DFT results

tetragonal BaTe2(101) with an orthorhombic Ag3Sn(100) overlayer was studied in r2SCAN+rVV10 (remark: this method failed a lab check: work of separation), where its work of separation equals 0.976 J/m².
Within r2SCAN+rVV10, cubic TiC(100) with a hexagonal MgB2(10-11) overlayer is found to have a work of separation of 2.78 J/m², a shortest distance across of 1.58 Å and a contact potential of -0.947 eV.
cubic V3Si(100) with a cubic V3Sb(100) overlayer was studied in r2SCAN+rVV10, where its work of separation equals 5.88 J/m², its shortest distance across equals 2.34 Å and its contact potential equals -0.781 eV.
Within r2SCAN+rVV10, rhombohedral GeSb2Te4(0001) with a cubic PrH2(111) overlayer (remark: this method failed a lab check: work of separation) is found to have a work of separation of 1.01 J/m².